{"formula": "InGaZnO4 in the amorphous state", "case": "Ga atom (bonded to 4 O; 2.65 Å from the defect) at an O vacancy (charge 0; the missing O was bonded to 1 In, 1 Ga and 2 Zn; nearest metals In at 1.7 Å, Zn at 1.9 Å, Zn at 2.1 Å, Ga at 2.6 Å and In at 3.3 Å)", "xc": "r2SCAN meta-GGA", "remark": "such values missed their lab check; a learned potential made the glass; the sign means little, as η is near 1", "nuclear quadrupole coupling constant C_Q of ⁷¹Ga [MHz]": 22.6, "quadrupole asymmetry parameter η": 0.97}